1. wurtzite AlN, S on the N site neighboring S on the N site (S_{N}–S_{N}), charge -1, spin 1/2, about Cs symmetry, nucleus: Al with 4 N at 1.86 to 1.89 Å, 4.96 Å from the atom with the most spin, mean of 2 alike: r²SCAN on HSE06 geometries ²⁷Al C_Q -1.75 MHz, spin density integrated over the atom's Voronoi cell 0.010 electrons